Computed values

Q: What does DFT-PBEsol give for Sn substituting for In in MoPd6In (space group P4/mmm) (1 in 4)?
A: The density of states within about 0.4 eV of the Fermi level is 0.703 states/eV per atom, the spin polarisation near the Fermi level is 13.45 %, the net spin moment of the cell is 2.605 μB and the largest spin moment on one atom is 0.491 μB.